First-principles data

crystal & symmetry & case & functional & remark & substitution energy E$_{sub}$ [eV] \\
\hline
clinopyroxene MgGeO$_{3}$ & C2/c & $\mathrm{S_{O}}$ defect (site 2 of 3), 1/24 substitution & optB88-vdW & doubtful: it includes the strain energy of another functional's geometry & 3.76 \\